First-principles data

Rb2MoO2S2 in C2/c by r2SCAN+rVV10 => O p character of the valence band edge 2 %
SrZnOS in P6_3mc, No. 186 by r2SCAN+rVV10 => O p character of the valence band edge 29 %
MnO2 in P21/c by r2SCAN => O p character of the valence band edge 71 %
Ba2OS in R-3m by r2SCAN => O p character of the valence band edge 26 %
TlInO2Cl2 in P2/c, No. 13 by r2SCAN+rVV10 => O p character of the valence band edge 80 %
sodium iron oxide Na2FeO3 in C2/m, No. 12 by r2SCAN => O p character of the valence band edge 66 %
lithium nickel oxide LiNiO2 in P2_1/c, No. 14 by r2SCAN => O p character of the valence band edge 58 %
Ra3Cd2O3S2 in R3m, No. 160 by r2SCAN+rVV10 => O p character of the valence band edge 81 %